crystal  space group  theory  n(Ga 4p) per atom summed over filled states  gallium 4p band centre (filled states only, Fermi level at zero) [eV]  n(Al 3p) per atom summed over filled states  aluminum 3p band centre (filled states only, Fermi level at zero) [eV]
YCuGa2Al  I-4m2  r²SCAN  2.5  -3.21  2.2  -4.02